Task: estimate the PBEsol result for Cs3BrI2 (P4/mmm) (under biaxial strain of +1.5% in the (001) plane, other dimensions fixed).
Answer: electron effective mass 0.29 m₀